Simulation summary

Compound & Space group & Case & Functional & Remark & Result \\
\hline
diffusion of the interstitial H along the coincidence interface of NiAl(110) with N-terminated wurtzite AlN(000-1) & - & matched at 8:11 surface cells, rotated by 12.4°, AlN strained by 3.7% and -2.7% & RPBE & the same calculation in r2SCAN missed its lab check; an idealized interface & migration barrier Em, [001] direction 0.85 eV; migration barrier Em, [1-10] direction 0.55 eV; excess migration barrier over bulk for the easiest direction 0.05 eV; migration barrier in the easiest direction minus the bulk's, plus the segregation energy -0.72 eV \\
gas-phase ligand-exchange reaction Co(CH2CHCH2)(CO)3 + Al(CH3)3 → Co(CH3)(CO)3 + Al(CH2CHCH2)(CH3)2 & - & - & ωB97M-V//ωB97X-D3(BJ) & not checked against measurements & enthalpy change from reactants to products at 298 K 103.6 kJ mol⁻¹; Gibbs free energy of reaction at 100 °C and 1 bar 93.4 kJ mol⁻¹; Gibbs free energy of reaction at 200 °C and 1 bar 90.0 kJ mol⁻¹; Gibbs free energy of reaction at 300 °C and 1 bar 86.4 kJ mol⁻¹; Gibbs free energy of reaction at 400 °C and 1 bar 82.7 kJ mol⁻¹ \\
oxygen-vacancy–sulfur complex near the interface of an amorphous Al2O3 film on amorphous InGa3Zn2O8 & - & 0.3 Å into the amorphous InGa3Zn2O8 from interface 1 & HSE06 & one site in one model; shallow levels aren't counted; the passivant doesn't stay bonded at the defect; includes a wider rearrangement of the stack; a more oxidized form may be more stable; a charge that is stable in HSE06 wasn't tried in r2SCAN; its depth differs with its charge & stable defect charge at EF − EV = 0, with EV that of a-InGa3Zn2O8 6 e \\
ferroelectric orthorhombic hafnium(IV) oxide & - & titanium at the hafnium position (Ti_Hf), charge -1, spin 1/2, about C1 symmetry, nucleus: Hf with 7 O at 2.05 to 2.27 Å, 3.54 Å from the atom with the most spin & PBEsol on HSE06 geometries & hardly checked against measurements for such a metal; the electron may be partly the host's own; the isotropic part lacks core polarization & A_iso(¹⁷⁷Hf) 5.78 MHz; dipolar ¹⁷⁷Hf hyperfine coupling constant T (A∥ = a_iso + 2T) 0.21 MHz \\
amorphous gallium-zinc oxide (2:1 Ga:Zn) & - & O atom (neighbours Ga at 1.83 Å (which has 5 O), Ga at 1.88 Å (5 O), Zn at 1.91 Å (4 O)), defect-free, quenched sample 7, 1 eV broadening, energy scale calibrated to ZnO's measured peak & r²SCAN with half a core hole & such values missed their lab check; a learned potential made the glass & O K-edge XANES onset energy at σ = 0.25 Mb 532.77 eV; O K-edge XAS centroid (528–548 eV) 539.54 eV; photon energy of the 1st of 2 absorption maxima at the oxygen K edge 535.4 eV; O K-edge photoabsorption peak location (no. 2 of 2) 545.9 eV \\
hexagonal lanthanum sesquioxide & P-3m1, no. 164 & complex formed by a native oxygen interstitial and hafnium at the lanthanum position (O_i–Hf_La), charge 0, spin 1/2, about Cs symmetry, nucleus: Hf with 5 O at 2.00 to 2.11 Å, part of the defect, 3.32 Å from the atom with the most spin & PBEsol on HSE06 geometries & this charge is never the stable one; the isotropic part lacks core polarization & A_iso(¹⁷⁷Hf) -6.70 MHz; dipolar ¹⁷⁷Hf hyperfine coupling constant T (A∥ = a_iso + 2T) 2.06 MHz \\
amorphous In-Zn oxide (In:Zn = 1:1) & - & O atom (bonded to 2 In and 2 Zn; 3.62 Å from the defect) at an O vacancy with one H 2.0 Å away (charge -1; as H on metal; the missing O was bonded to 3 In and 1 Zn; the metals nearest to the vacant site are Zn at 1.5 Å, In at 2.0 Å, In at 2.3 Å, In at 2.8 Å and In at 3.0 Å) & LAK on r²SCAN geometries & such values missed their lab check; a learned potential made the glass; it may ionize in a larger cell; metals trap two of the electrons, and in HSE06 such forms are almost never as stable as charge +1 & ¹⁷O quadrupolar coupling constant C_Q 4.00 MHz \\
wurtzite GaN & P63mc & vacancy of Ga next to interstitial F, net spin 0 μB at charge -2 and 1 μB at charge -3 & DD-r²SCAN & a lower electronic state was found; one charge is never the lowest (negative U); one vibration describes it poorly; such values missed their lab check & Huang–Rhys factor for lattice relaxation after the charge-state change -3 → -2, evaluated in charge state -2 77; effective phonon energy ħΩ in charge state -2, along the -2/-3 configuration coordinate 29 meV; effective phonon energy ħΩ in charge state -3, along the -2/-3 configuration coordinate 33 meV \\
H-covered Ge(001)-2×1 & - & reaction SiH3CH3(g) + H* → SiH2CH3* + H2(g) (exchange with a surface group; the two bonds swap partners) at a surface Sn atom next to Ge, 2.56 nm² cell & transition-state theory on ωB97M-V//r²SCAN+rVV10 with a CCSD(T) cluster correction & not checked against measurements; a lower path may exist & log rate (base 10, s⁻¹ per free site) with the gas at 1 Torr as the initial state, at 300 °C -16.4; log rate (base 10, s⁻¹ per free site) with the gas at 1 Torr as the initial state, at 400 °C -13.5; log rate (base 10, s⁻¹ per free site) with the gas at 1 Torr as the initial state, at 500 °C -11.4; log₁₀ of the first-order rate constant for reaction from the adsorbed state, in s⁻¹, at 300 °C -8.7; log₁₀ of the first-order rate constant for reaction from the adsorbed state, in s⁻¹, at 400 °C -5.6; log₁₀ of the first-order rate constant for reaction from the adsorbed state, in s⁻¹, at 500 °C -3.2 \\
cubic cadmium(II) telluride & F-43m, no. 216 & in shear on (111) along [-1-12], other stresses relaxed & r2SCAN & - & shear component of the Cauchy stress at an imposed shear strain of 1.4% 0.15 GPa; shear component of the Cauchy stress at an imposed shear strain of 3.5% 0.39 GPa; shear component of the Cauchy stress at an imposed shear strain of 7% 0.82 GPa; shear component of the Cauchy stress at an imposed shear strain of 10.5% 1.29 GPa; shear component of the Cauchy stress at an imposed shear strain of 14% 1.79 GPa; shear component of the Cauchy stress at an imposed shear strain of 17.5% 2.30 GPa \\
HF/HCl-driven Si-O bond-breaking step of Si(OH)2-O within the strained SiO2 model ring Si(OH)2O(SiH2O)2, in water & - & 3 further explicit waters, etchant at 1 mol/L, its parts already together, associative path & PBE0-D3(BJ)/SMD//B3LYP-D4 & this method missed its lab check & Gibbs free energy barrier at 25 °C (largest rise from the reactants or any preceding minimum) 63.0 kJ mol⁻¹; common logarithm of the transition-state theory (TST) rate per bond per second with 1 molar pre-associated etchant at 25 °C 1.8 \\
monoclinic GaAl7N8 & Cm, no. 8 & manganese at the aluminum position (Mn_Al), an ordered alloy, on the 4b site with 4 N neighbours at a mean 1.89 Å & r²SCAN with HSE06 band edges & this method missed its lab check on levels & zero-phonon line for hole capture in charge state -1 2.65 eV; reorganisation energy λ for hole capture by a centre of charge -1 0.68 eV; average phonon energy for hole capture in charge state -1 73 meV; Huang–Rhys factor (lower bound) for hole capture in the -1 charge state 9.4; classical NMP hole-capture barrier (initial charge state -1) 1.42 eV; PL FWHM (300 K, hole capture, initial charge -1) 0.56 eV \\
amorphous Ga2O3 & - & Ga atom (neighbours O at 1.90, 1.91, 1.97 and 2.05 Å; H at 1.57 Å; nearest metal Ga at 3.04 Å; 1.57 Å from the defect) at interstitial H (charge -1; as H on metal; nearest metals Ga at 1.6 Å, Ga at 2.5 Å, Ga at 3.0 Å, Ga at 3.2 Å and Ga at 3.3 Å) & LAK on r²SCAN geometries & such values missed their lab check; a learned potential made the glass; usually not the lowest form at this charge; includes a lasting rearrangement of the glass & ⁷¹Ga NMR quadrupolar coupling parameter C_Q -20.9 MHz; asymmetry ηQ of the quadrupole coupling tensor 0.18 \\
rock salt-type AlN:Zn,Ge (8.33% Zn, 8.33% Ge, relative to all cations) & - & stress-free, one quasi-random Al40Zn4Ge4N48 cell & r²SCAN+rVV10 & - & N effective coordination number 5.9; average bond length of N 2.031 Å \\
HCHO* → HCO* + H* on Cp-precovered Rh(111) (1.9 Cp/nm²) & - & 1.57 nm² cell & r²SCAN+rVV10//rev-vdW-DF2 & not checked against measurements; the slab's lower magnetic state isn't used & reaction energy at infinite separation of the adsorbed species -0.60 eV \\
amorphous Ga-Zn oxide (Ga:Zn = 5:1) & - & O atom (bonded to 3 Ga; 3.01 Å from the defect) at interstitial H (charge +1; as a hydroxyl; nearest metals Ga at 2.4 Å, Ga at 2.5 Å, Ga at 2.7 Å, Ga at 3.1 Å and Ga at 3.4 Å) & HSE06 on r²SCAN geometries & such values missed their lab check; a learned potential made the glass; includes a lasting rearrangement of the glass & ¹⁷O quadrupolar coupling constant C_Q 6.52 MHz \\
orthorhombic zirconium disilicide & Cmcm, no. 63 & vacancy-mediated ruthenium diffusion, on Zr's site, paired with a vacancy of Zr, axes c < a < b & optB86b-vdW on r²SCAN geometries & the same calculation in r2SCAN missed its lab check & activation energy for diffusion with a frozen-in vacancy concentration 3.45 eV \\
gas-phase abstraction W((CH3)3CN)2(N(CH3)2)2 + OH → W(CH3C(CH2)(CH3)N)((CH3)3CN)(N(CH3)2)2 + H2O & - & - & ωB97X-D3(BJ) & - & entropy of activation at 298 K and 1 bar (doublet pathway, from separated reactants) -150.9 J/(mol K); ZPE contribution to ΔH‡ relative to the separated reactants on the doublet surface -4.5 kJ mol⁻¹ \\
second transition state in the aqueous cleavage of the Si-O bond of Si(OH)3-OH by H3PO4 & - & 6 further explicit waters, etchant at 1 mol/L, associative path; at this point: H transfer & ωB97M-V/SMD//B3LYP-D4 & - & Wiberg bond order between the central Si and the leaving O 0.48; intrinsic atomic orbital partial charge on the central silicon atom 1.88 e; IAO-derived partial atomic charge on the O being displaced -0.79 e \\
initially bare CoSi2(111), ending in a Si-Co-Si trilayer, after adsorbing 16.4 S per nm² & - & 1.10 nm² cell & r²SCAN+rVV10 & a rebuilt layer, which a real surface needn't reach; from a provisional projection & initial-state average ICOHP of the back bonds to Si left unbroken, for surface Co that gains 1 added S neighbors -1.99 eV; back-bond strength as mean ICOHP after modification, intact Co–Si bonds of surface Co bonded to 1 added S -2.01 eV \\
*CH3NH2 → *CH3NH + *H on the Si/Ti-terminated Ti5Si3(0001) facet & - & - & r²SCAN+rVV10//rev-vdW-DF2 & not checked against measurements; run without spin, with rev-vdW-DF2's change with spin added; the program warned about an electronic state & reaction energy at infinite separation of the adsorbed species -1.84 eV \\
SiH2Cl2* dissociation into SiHCl2* and H* on Si-terminated Mo3Si(110) with 14.8 preadsorbed F atoms per nm² & - & 1.35 nm² cell & optB88-vdW//rev-vdW-DF2 & the same calculation in rev-vdW-DF2 missed its lab check on clean surfaces' barriers; the surface itself rearranges; the layer rearranges into a higher form than its reference, and a lower one may exist; the layer rearranges into a lower form than its reference; the layer has a lower arrangement that the search missed; counts from the reactant's rearranged layer; may include a further rebuilding of the surface & Ea of the reverse step, with the products adsorbed apart as the reference 1.64 eV \\
rutile germanium(IV) oxide & P42/mnm, no. 136 & gold interstitial (Au_i), in the lowest form on its migration path & r2SCAN & not checked against measurements & charge-state +1 relaxation volume, Fermi level pinned to the valence band edge 25.4 Å^3; V_rel (q = +1, EF = CBM) 33.6 Å^3 \\
quartz (silicon(IV) oxide) & P3221, no. 154 & complex formed by fluorine at the oxygen position and carbon at the silicon position (F_O–C_Si), net spin 1 μB at charge 0 and 0 μB at charge -1, in a metastable form at charge -1 & HSE06 & it has rearranged away from the named sites; such barriers missed their lab check, and real ones can be far lower & classical electron-capture energy barrier from the crossing of the configuration-coordinate curves, initial charge 0 0.05 eV; Marcus barrier height for electron trapping at the defect with charge 0 0.05 eV \\